Computed values

formula & system & method & remark & defect formation energy at charge 0, measured from the H-passivated configuration of the site [eV] & defect formation energy at charge -1, measured from the H-passivated configuration of the site [eV] \\
\hline
germanium dangling bond back-bonded to three oxygen atoms near the interface of GeO$_2$ with Ge(111) & d = 5.9 Å into a-GeO$_2$ from interface 2, E$_F$ − E$_V$(Ge) = 0, H$_2$-molecule chemical potential & HSE06 & one site in one model; not checked against measurements & 1.35 & 1.85 \\